Calculated properties

Task: estimate the PBE+D3(BJ) result for TaWS<sub>2</sub>Se<sub>2</sub> (P3m1, no. 156) (under an applied pressure of 2 GPa).
Answer: volumetric change -3.342 %

Task: estimate the PBE+U result for Y<sub>3</sub>Mn<sub>2</sub>Sb<sub>3</sub>O<sub>14</sub> (R-3m, no. 166).
Answer: average volume per atom 12.8 Å^3/atom

Task: estimate the PBEsol result for GeSi<sub>2</sub>O<sub>6</sub> (C2, no. 5) (remark: doubtful: it includes the strain energy of another functional's geometry).
Answer: enthalpy of formation -2.46 eV per atom

Experimentally, TiO2 (I41/amd) has an electron mass of 1 m_e (anatase, single crystal).
Q: What does PBEsol give for anatase TiO2 (I41/amd)?
A: The electron band mass is 0.56 m_0.